Simulation summary

| compound | symmetry | method | energy of mixing from MoSSe and WSSe in the Cm structure [meV/atom] |
|---|---|---|---|
| monoclinic Mo1 S2 Se2 W1 | Cm, #8 | r2SCAN+rVV10 | -2.364 |